a-InGaZnO4, O atom (bonded to 1 In, 1 Ga and 2 Zn; 3.48 Å from the defect) at an O vacancy holding one H (charge +1; as H on metal; the missing O was bonded to 1 In and 3 Zn; nearest metals Zn at 1.9 Å, Zn at 2.0 Å, In at 2.0 Å, Zn at 2.8 Å and Zn at 3.3 Å); HSE06 on r²SCAN geometries (remark: such values missed their lab check; a learned potential made the glass; includes a lasting rearrangement of the glass); ¹⁷O C_Q -3.12 MHz
a-Ga2O3, O atom (bonded to 3 Ga at 1.85 to 2.00 Å) (the higher in coupling of 2 such), pristine, quenched model 3; HSE06 on r²SCAN geometries (remark: such values missed their lab check; a learned potential made the glass); ¹⁷O C_Q 6.09 MHz
non-crystalline In–Ga–Zn oxide with [In]:[Ga]:[Zn] = 5:1:3, O atom (bonded to 2 In and 1 Zn at 1.86 to 2.07 Å), pristine, quenched model 4; r²SCAN with semicore states (remark: such values missed their lab check; a learned potential made the glass); ¹⁷O C_Q 4.00 MHz
non-crystalline In–Ga–Zn oxide with [In]:[Ga]:[Zn] = 3:1:2, O atom (bonded to 3 In and 1 Zn at 1.93 to 2.15 Å), pristine, quenched model 7; HSE06 on r²SCAN geometries (remark: such values missed their lab check; a learned potential made the glass; the sign means little, as η is near 1); ¹⁷O C_Q 0.34 MHz
non-crystalline In–Ga–Zn oxide with [In]:[Ga]:[Zn] = 1:1:2, O atom (bonded to 1 In and 3 Zn; 3.57 Å from the defect) at an O vacancy (charge +2; the missing O was bonded to 1 In, 1 Ga and 2 Zn; nearest metals Zn at 1.7 Å, In at 2.3 Å, Ga at 2.5 Å, Zn at 3.1 Å and Zn at 3.3 Å); HSE06 on r²SCAN geometries (remark: such values missed their lab check; a learned potential made the glass; includes a lasting rearrangement of the glass); ¹⁷O C_Q -1.75 MHz
amorphous gallium-zinc oxide (1:2 Ga:Zn), O atom (bonded to 1 Ga and 3 Zn; 3.32 Å from the defect) at an O vacancy (charge +2; the missing O was bonded to 2 Ga and 2 Zn; nearest metals Zn at 1.6 Å, Zn at 2.1 Å, Ga at 2.4 Å, Ga at 2.9 Å and Zn at 3.1 Å); LAK on r²SCAN geometries (remark: such values missed their lab check; a learned potential made the glass; includes a lasting rearrangement of the glass); ¹⁷O C_Q 2.17 MHz
non-crystalline In–Ga–Zn oxide with [In]:[Ga]:[Zn] = 5:1:6, O atom (bonded to 3 In and 1 Zn at 1.94 to 2.20 Å), pristine, quenched model 1; r²SCAN with semicore states (remark: such values missed their lab check; a learned potential made the glass); ¹⁷O C_Q 2.82 MHz
non-crystalline In–Ga–Zn oxide with [In]:[Ga]:[Zn] = 4:1:1, O atom (bonded to 4 In; 2.88 Å from the defect) at interstitial H (charge -1; as H on metal; nearest metals In at 1.9 Å, In at 2.1 Å, In at 2.9 Å, In at 3.0 Å and Zn at 3.4 Å); HSE06 on r²SCAN geometries (remark: such values missed their lab check; a learned potential made the glass; usually not the lowest form at this charge); ¹⁷O C_Q -2.57 MHz
non-crystalline In–Ga–Zn oxide with [In]:[Ga]:[Zn] = 4:2:3, O atom (bonded to 3 In; 3.61 Å from the defect) at interstitial H (charge -1; as H on metal; nearest metals In at 1.9 Å, In at 2.1 Å, In at 3.0 Å, Zn at 3.3 Å and Ga at 3.6 Å); r2SCAN meta-GGA (remark: such values missed their lab check; a learned potential made the glass; usually not the lowest form at this charge); ¹⁷O C_Q 5.79 MHz; quadrupole asymmetry parameter η 0.11
amorphous In2O3, O atom (bonded to 4 In at 2.14 to 2.30 Å), defect-free, quenched sample 1; r2SCAN meta-GGA (remark: such values missed their lab check; a learned potential made the glass); ¹⁷O C_Q 1.02 MHz; quadrupole asymmetry parameter η 0.46
amorphous In-Zn oxide (In:Zn = 1:3), O atom (bonded to 2 In and 2 Zn; 2.77 Å from the defect) at an O vacancy holding two H (charge 0; as two H on metals; the missing O was bonded to 1 In and 3 Zn; nearest metals Zn at 1.9 Å, Zn at 2.1 Å, Zn at 2.2 Å, In at 2.3 Å and Zn at 3.0 Å); LAK on r²SCAN geometries (remark: such values missed their lab check; a learned potential made the glass); ¹⁷O C_Q 1.67 MHz
amorphous indium-zinc oxide (5:1 In:Zn), O atom (bonded to 4 In; 3.04 Å from the defect) at interstitial H (charge -1; as a hydroxyl; nearest metals In at 2.7 Å, In at 2.8 Å, In at 2.8 Å, In at 2.8 Å and In at 2.9 Å); r2SCAN meta-GGA (remark: such values missed their lab check; a learned potential made the glass; metals trap two of the electrons, and in HSE06 such forms are almost never as stable as charge +1; includes a lasting rearrangement of the glass); ¹⁷O C_Q 1.42 MHz; quadrupole asymmetry parameter η 0.63
non-crystalline In–Ga–Zn oxide with [In]:[Ga]:[Zn] = 1:3:2, O atom (bonded to 2 In, 1 Ga and 1 Zn; 3.42 Å from the defect) at an O vacancy holding one H (charge -1; as H on metal; the missing O was bonded to 3 Ga; nearest metals Ga at 1.4 Å, In at 2.1 Å, Zn at 2.4 Å, Ga at 3.3 Å and Ga at 3.4 Å); r2SCAN meta-GGA (remark: such values missed their lab check; a learned potential made the glass; metals trap two of the electrons, and in HSE06 such forms are almost never as stable as charge +1); ¹⁷O C_Q -2.02 MHz; quadrupole asymmetry parameter η 0.68
non-crystalline In–Ga–Zn oxide with [In]:[Ga]:[Zn] = 2:1:1, O atom (bonded to 1 In and 3 Ga; 3.71 Å from the defect) at interstitial H (charge +1; as a hydroxyl; nearest metals Ga at 2.3 Å, In at 2.4 Å, Ga at 2.5 Å, Ga at 2.8 Å and In at 3.0 Å); HSE06 on r²SCAN geometries (remark: such values missed their lab check; a learned potential made the glass); ¹⁷O C_Q 2.41 MHz
non-crystalline In–Ga–Zn oxide with [In]:[Ga]:[Zn] = 2:2:1, O atom (bonded to 2 In and 2 Ga; 3.82 Å from the defect) at interstitial H (charge +1; as a hydroxyl; nearest metals In at 2.6 Å, In at 2.8 Å, In at 2.9 Å, In at 3.0 Å and Ga at 3.1 Å); r2SCAN meta-GGA (remark: such values missed their lab check; a learned potential made the glass); ¹⁷O C_Q -2.35 MHz; quadrupole asymmetry parameter η 0.42
amorphous indium-gallium oxide (1:1 In:Ga), O atom (bonded to 2 In and 1 Ga; 3.90 Å from the defect) at an O vacancy (charge +2; the missing O was bonded to 1 In and 2 Ga; nearest metals Ga at 1.7 Å, Ga at 1.8 Å, In at 2.1 Å, Ga at 3.0 Å and Ga at 3.2 Å); r2SCAN meta-GGA (remark: such values missed their lab check; a learned potential made the glass); ¹⁷O C_Q 4.88 MHz; quadrupole asymmetry parameter η 0.61
amorphous indium-gallium oxide (1:2 In:Ga), O atom (bonded to 2 In and 1 Ga at 1.86 to 2.11 Å), pristine, quenched model 1; r2SCAN meta-GGA (remark: such values missed their lab check; a learned potential made the glass); ¹⁷O C_Q 4.83 MHz; quadrupole asymmetry parameter η 0.47
non-crystalline In–Ga–Zn oxide with [In]:[Ga]:[Zn] = 1:3:6, O atom (bonded to 1 Ga and 3 Zn at 1.83 to 2.48 Å), pristine, quenched model 1; r2SCAN meta-GGA (remark: such values missed their lab check; a learned potential made the glass); ¹⁷O C_Q 3.76 MHz; quadrupole asymmetry parameter η 0.61
non-crystalline In–Ga–Zn oxide with [In]:[Ga]:[Zn] = 1:2:1, O atom (bonded to 3 In; 2.39 Å from the defect) at interstitial H (charge -1; as H on metal; nearest metals Ga at 1.7 Å, In at 2.1 Å, In at 2.4 Å, Zn at 2.8 Å and In at 3.0 Å); HSE06 on r²SCAN geometries (remark: such values missed their lab check; a learned potential made the glass; usually not the lowest form at this charge; includes a lasting rearrangement of the glass); ¹⁷O C_Q 6.50 MHz
amorphous gallium-zinc oxide (5:1 Ga:Zn), O atom (bonded to 3 Ga and 1 Zn; 2.61 Å from the defect) at an O vacancy (charge +2; the missing O was bonded to 2 Ga and 2 Zn; nearest metals Ga at 2.2 Å, Ga at 2.4 Å, Zn at 2.5 Å, Zn at 2.7 Å and Ga at 3.0 Å); r2SCAN meta-GGA (remark: such values missed their lab check; a learned potential made the glass; includes a lasting rearrangement of the glass; the sign means little, as η is near 1); ¹⁷O C_Q 4.51 MHz; quadrupole asymmetry parameter η 0.93
amorphous In-Zn oxide (In:Zn = 1:1), O atom (bonded to 4 In; 2.57 Å from the defect) at an O vacancy holding two H (charge 0; as two H on metals; the missing O was bonded to 4 In; nearest metals In at 2.1 Å, In at 2.1 Å, In at 2.3 Å, In at 2.5 Å and In at 3.5 Å); LAK on r²SCAN geometries (remark: such values missed their lab check; a learned potential made the glass; includes a lasting rearrangement of the glass); ¹⁷O C_Q 1.32 MHz
non-crystalline In–Ga–Zn oxide with [In]:[Ga]:[Zn] = 10:1:1, O atom (bonded to 3 In; 2.94 Å from the defect) at interstitial H (charge +1; as a hydroxyl; nearest metals Zn at 2.2 Å, In at 2.5 Å, In at 2.6 Å, In at 2.7 Å and In at 2.9 Å); HSE06 on r²SCAN geometries (remark: such values missed their lab check; a learned potential made the glass; the sign means little, as η is near 1); ¹⁷O C_Q 5.05 MHz
non-crystalline In–Ga–Zn oxide with [In]:[Ga]:[Zn] = 2:3:1, O atom (bonded to 1 In, 1 Ga and 1 Zn; 3.53 Å from the defect) at an O vacancy holding two H (charge +2; as one H on metal and a hydroxyl; the missing O was bonded to 2 In, 1 Ga and 1 Zn; nearest metals Ga at 1.8 Å, In at 2.2 Å, Zn at 2.5 Å, In at 2.5 Å and In at 3.6 Å); LAK on r²SCAN geometries (remark: such values missed their lab check; a learned potential made the glass); ¹⁷O C_Q 4.91 MHz
non-crystalline In–Ga–Zn oxide with [In]:[Ga]:[Zn] = 1:1:4, O atom (neighbours Ga at 1.92 Å (which has 4 O), Zn at 1.94 Å (4 O), Zn at 1.99 Å (4 O), Zn at 2.06 Å (4 O); 2.96 Å from the defect) at interstitial H (charge -1; as H on metal; nearest metals Zn at 1.7 Å, In at 2.0 Å, Zn at 2.4 Å, Zn at 3.1 Å and Ga at 3.3 Å); LAK on r²SCAN geometries (remark: such values missed their lab check; a learned potential made the glass; usually not the lowest form at this charge); ¹⁷O C_Q 0.90 MHz; quadrupole asymmetry parameter η 0.68